DFT results

[TASK] oxygen-vacancy–nitrogen complex near the interface of an amorphous HfO2 film on amorphous InGa3Zn2O8, depth in a-InGa3Zn2O8 = 0.7 Å, relative to interface 1 (remark: one site in one model; shallow levels aren't counted; includes a wider rearrangement of the stack; a more oxidized form may be more stable): stable charge with the Fermi level at the VBM of amorphous InGa3Zn2O8 = 5 e
[TASK] interstitial Ga near the a-Al2O3/a-InGa3Zn2O8 interface, 1.3 Å into the amorphous InGa3Zn2O8 from interface 1, bonded to 4 O at charge +3, bonded to 1 Ga + 3 O at charge +1 (remark: one site in one model; shallow levels aren't counted; includes a wider rearrangement of the stack; the defect moves or rebonds away from this site): stable charge with the Fermi level at the VBM of amorphous InGa3Zn2O8 = 3 e, stable charge with the Fermi level at the CBM of amorphous InGa3Zn2O8 = 1 e